[r2SCAN+rVV10] tetragonal (P42/nmc) HfO2 with Y on 6.25% of the cation sites and compensating vacancies on 1.56% of the O sites, clamped to the polar phase's (001) plane at +3% biaxial strain, in its own lowest orientation, one quasi-random Hf30Y2O63 cell (remark: this method missed its lab check; the tetragonal cell is distorted, and is tetragonal only on average): energy relative to the polar orthorhombic Pca2_1 film = -0.6 meV per formula unit
[r2SCAN] cobalt disilicide (space group Fm-3m), fluorite, sheared on the (110) plane in the [1-10] direction, all other stresses relaxed to zero (remark: past the first instability in r2SCAN): frequency of the softest non-translational phonon mode in a small supercell under 21% shear strain (negative values denote imaginary modes) = -1.54 THz, frequency of the softest non-translational phonon mode in a small supercell under 31.5% shear strain (negative values denote imaginary modes) = -2.96 THz, frequency of the softest non-translational phonon mode in a small supercell under 49% shear strain (negative values denote imaginary modes) = -3.86 THz
[ωB97M-V/SMD//B3LYP-D4] the aqueous cleavage of the Si-Si bond of SiH(OSiH3)2-SiH3 (a cluster model of silicon's native oxide) by acid hydrolysis with H3O⁺, 3 further explicit waters, etchant at 1 mol/L, direct path with no adduct (remark: this method missed its lab check; probably too high, as the hydronium must stay beside the bond): in vacuo electronic energy contribution to the free energy of activation at 25 °C = 134.7 kJ/mol, solvation part of ΔG_act (continuum model, T = 25 °C) = -42.7 kJ/mol, zero-point correction to the Gibbs free energy barrier at 25 °C = 3.9 kJ/mol, ΔH‡_thermal (25 °C, excl. ZPE) = -5.7 kJ/mol, contribution of the entropy of activation to ΔG‡ at 25 °C (−TΔS‡) = 68.6 kJ/mol
[HSE06] aluminium nitride, Ru(Al) defect, charge -2, spin 3/2, about C3v symmetry, nucleus: Al with 4 N at 1.82 to 1.91 Å, 3.27 Å from the atom with the most spin, mean of 3 alike (remark: the isotropic part lacks core polarization): smallest-magnitude principal value of the ²⁷Al hyperfine tensor = 1.55 MHz, intermediate-magnitude principal value of the ²⁷Al hyperfine tensor = 2.20 MHz, aluminum-27 A-tensor principal value with the largest magnitude = 3.14 MHz
[rev-vdW-DF2] dissociation of adsorbed SiH(CH3)3 into adsorbed Si(CH3)3 and H on Br-precovered Mo(110) (5.3 Br atoms per nm²), periodic surface cell of 1.12 square nanometres (remark: this method missed its lab check on clean surfaces' barriers; the layer rearranges into a higher form than its reference, and a lower one may exist; the clean surface's value is doubtful; it binds differently on the clean surface): change in apparent activation energy relative to the clean surface, both measured from the gas phase = -0.04 eV
[r2SCAN+rVV10] (0001)-oriented GaN with NH2 (θ = 0.75) and NH3 (θ = 0.25) preadsorbed on separate top Ga atoms, plus HF adsorbed at an areal density of 7.6 × 10¹⁴ cm⁻², in-plane supercell area: 1.05 nm2 (remark: from a provisional projection; the polar slab has an unscreened field): ⟨ICOHP⟩ of intact Ga–N back bonds, before modification, surface Ga sites taking up 1 added F = -5.63 eV, mean ICOHP of the intact Ga–N back bonds after modification, for surface Ga bonded to 1 added F = -5.83 eV
[HSE06 on r2SCAN geometries] amorphous ternary oxide containing indium and zinc in a mole ratio of 5 to 1, O atom (bonded to 3 In and 1 Zn; 2.61 Å from the defect) at an O vacancy with one H 4.1 Å away (charge +1; as H on metal; the missing O was bonded to 4 In; the metals nearest to the vacant site are In at 2.2 Å, In at 2.3 Å, In at 2.5 Å, In at 2.7 Å and Zn at 2.9 Å) (remark: such values missed their lab check; a learned potential made the glass): ¹⁷O quadrupole coupling constant (C_Q) = -1.57 MHz
[HISS] HfZrO4 (space group Pc), Zn on Hf's site, net spin 0 μB at charge 0 and 1 μB at charge -1 (remark: a lower electronic state was found; one charge is never the lowest (negative U); one vibration describes it poorly; the host also self-traps holes; from an extrapolated curve; such barriers missed their lab check, and real ones can be far lower): hole capture barrier from Marcus theory (initial charge state -1) = 0.23 eV
[RPBE//r2SCAN+rVV10] iodine-passivated Si(100)-2×1 surface with one iodine atom on each dimer atom, etch step (*Si)2(*SiI)SiI + H2O(g) → (*Si)2SiI(OH) + *SiHI (H2O breaking the Si-Si dimer bond), lateral cell size: 1.18 nm² (remark: r2SCAN+rVV10 missed its lab check on barriers; a higher saddle may lie on the way; a lower path may exist; includes the strain of a crowded layer): Ea (from the adsorbed state) = 2.79 eV, barrier height relative to the separated reactants = 2.81 eV, reverse activation energy = 1.32 eV
[PBEsol (partly with r2SCAN force constants) + T-matrix and Boltzmann transport] IGZO (space group R3m), Al(Ga) defect, ordered cell, neutral defect density 1e20 cm⁻³ (remark: the same calculation in r2SCAN missed its lab check; the real, disordered material conducts heat much less well): mode-averaged phonon-defect scattering rate at ν = 1.5 THz = 0.29 ns⁻¹
[DD-PBE0 on HSE06 geometries] monoclinic HfO2 (space group P21/c), Ca on Hf's site next to W on Hf's site, charge +1, spin 1/2, about C1 symmetry, nucleus: Hf with 7 O at 2.04 to 2.20 Å, 2.09 Å from the atom with the most spin (remark: this charge is never the stable one): site spin magnetisation (Voronoi-cell integration) = -0.017 electrons
[r2SCAN+rVV10] polar Pca2₁ HfO2 with cation-site fractions of 6.25% Ca and 12.5% Ta, zero stress, one Hf26Ta4Ca2O64 special quasirandom structure (SQS) (remark: the atoms moved further after the cell was relaxed, which leaves some stress): volume/cation = 33.20 Å^3, mean polar displacement of the anions from their fluorite sites = 0.282 Å
[rev-vdW-DF2 on r2SCAN+rVV10 geometries] a-SiOₓ (x = 1.75, Si40O70 model), one N2 molecule, at one cell's bottleneck, in a ring of 7 Si and 7 O atoms, centred 1.96 Å from the nearest atom of the undisturbed glass, closest contact N to O 2.54 Å (remark: not checked against measurements; the glass is a bond-switching model): permeation barrier (highest point on the lowest-barrier path through the glass, relative to the free gas) = 1.07 eV, migration barrier from the lowest-energy site to the highest saddle point on the most favorable path through the glass = 1.39 eV
[r2SCAN with a full core hole] amorphous In-Ga-Zn oxide (In:Ga:Zn = 2:2:1), O atom (neighbours Zn at 2.05 Å (which has 4 O), In at 2.14 Å (6 O), In at 2.15 Å (5 O), In at 2.18 Å (6 O)), defect-free, quenched sample 8, 1 eV broadening, energy scale calibrated to ZnO's measured peak (remark: not checked against measurements; a learned potential made the glass): maximum cross-section σ_max of the 1st of 2 O K-edge absorption peaks = 0.87 Mb, σ_peak (O K-edge, 2nd of 2 peaks) = 0.99 Mb
[PBEsol] w-AlN with 2.08% As on the anion sublattice, relaxed lattice, Al48N47As simulation cell, single ferroelectric domain (remark: the same calculation in r2SCAN+rVV10 missed its lab check): piezoelectric modulus d33 = 6.2 pm/V, piezoelectric modulus d31 = -2.5 pm/V, piezoelectric modulus d15 = -3.2 pm/V, effective piezoelectric coefficient d33,f of a clamped film along c = 4.68 pm/V
[PBE0-D3(BJ)//ωB97X-D3(BJ)] homogeneous gas-phase protolytic reaction between Ta(OH)Br4 and H2O producing Ta(OH)2Br3 and HBr (remark: the same calculation in ωB97M-V missed its lab check on transition metals' reaction enthalpies): enthalpy of reaction at 298 K = -3.4 kJ/mol
[PBEsol + Kubo-Greenwood] nickel monoaluminide (space group Pm-3m), fluorine atoms randomly occupying nickel lattice sites, 6% of Ni sites, equivalent to 2.8 per 100 total lattice sites, no thermal vibrations, isotropic average (remark: many defects may have changed form on relaxing): residual electrical resistivity = 29.2 μΩ cm, ρ_res/c (c = defect concentration) = 10 μΩ cm per % of sites
[RPBE//rev-vdW-DF2] AlCl adlayer on the Rh(100) surface, periodic surface cell of 1.16 square nanometres (remark: not checked against measurements): average chemisorption or physisorption energy per adsorbate at 0.9 per nm², negative if bound = -3.31 eV, average chemisorption or physisorption energy per adsorbate at 6.9 per nm², negative if bound = -3.30 eV, average chemisorption or physisorption energy per adsorbate at 8.6 per nm², negative if bound = -3.12 eV, average chemisorption or physisorption energy per adsorbate at 10.3 per nm², negative if bound = -2.90 eV, average chemisorption or physisorption energy per adsorbate at 11.2 per nm², negative if bound = -2.66 eV
[RPBE//rev-vdW-DF2] reaction Cu(hfac)2* → Cu(CF3C(O)CC(CF3)O)(hfac)* + H* on Al/Cu-terminated η2-CuAl(001) (axes b < c < a), hfac: hexafluoroacetylacetonate (remark: it probably has a faster way to split; only an estimate, as no saddle converged; further bonds break past the saddle): Ea from the adsorbed reactant = 1.41 eV, ETS − E(gas-phase reactant) = -1.22 eV
[transition-state theory on r2SCAN+rVV10] Cl-covered Ru(10-10) (6.5 Cl atoms per nm² on the terrace), etch step *RuO3 + *Cl → RuO3Cl(g) (the Ru is an adatom, and takes Cl from the terrace), in-plane supercell area: 0.92 nm2 (remark: not checked against measurements; a higher saddle may lie on the way; r2SCAN+rVV10's magnetism here may be an artefact; the products lie above the transition state): log10 of the rate constant for crossing the barrier (in s⁻¹) at 25 °C = 5.6, log10 of the rate constant for crossing the barrier (in s⁻¹) at 250 °C = 8.2, log10 of the rate constant for crossing the barrier (in s⁻¹) at 600 °C = 9.6
[LDA] Zr-site co-substituted BaZrO3 perovskite (1 In + 1 Nb, 8-f.u. cell), lowest-energy configuration found, zero stress, SG P-1, pseudocubic a ≤ b ≤ c, single-domain, 0 K, strain held fixed (remark: the same calculation in r2SCAN+rVV10 missed its lab check; its symmetry isn't settled): mean static relative permittivity = 55.1, static dielectric tensor component εaa = 60.3, static relative permittivity along the b axis = 45.6, static permittivity parallel to the c axis = 59.3
[one-shot HSE06 on r2SCAN+rVV10 orbitals and geometries] free-standing (001) slab of polar orthorhombic (Pca21) ZrO2 with 6 cation layers, polar axis c, with 1 × (O²⁻ added on the positive face and O²⁻ taken off on the negative face) per 27 Å² cell, faces named by its polarization as cut (remark: not checked against measurements; the film left that phase as it relaxed, and what it became depends on the search; rough, as the bare film leaves this phase): total-energy difference from the pristine slab per charge pair introduced at the surfaces (negative = stabilizing) = 0.000 eV
[CCSD(T)//ωB97X-D3(BJ)] gas-phase dissociative ionization e⁻ + TiCl2(NEtMe) → TiCl(NEtMe) + Cl⁺ + 2 e⁻ (remark: not checked against measurements): thermodynamic energy threshold E_thr at 0 K = 17.90 eV
[r2SCAN + T-matrix and Boltzmann transport] β-carborundum, Cu(Si) defect, 1 × 10^20 defects per cm^3, each with charge -1 and 2 unpaired electrons, no phonon scattering by free carriers (remark: this method missed its lab check on dopants that give free carriers; leaves out scattering by the defect's spin or reorientation; rough, as its electronic state depends on the k-points; sensitive to a small gap between the defect's levels): mean phonon-defect scattering rate at 2 THz (mass perturbation only) = 0.12 ns⁻¹, mean phonon-defect scattering rate at 3 THz (mass perturbation only) = 0.72 ns⁻¹, mean phonon-defect scattering rate at 4 THz (mass perturbation only) = 3.1 ns⁻¹, mean phonon-defect scattering rate at 6 THz (mass perturbation only) = 47 ns⁻¹, mean phonon-defect scattering rate at 8 THz (mass perturbation only) = 120 ns⁻¹, mean phonon-defect scattering rate at 12 THz (mass perturbation only) = 46 ns⁻¹